Computed values

rhombohedral B6Ba2O12Zn (space group No. 148)
functional: PBE
calculated smallest direct gap: 5.156 eV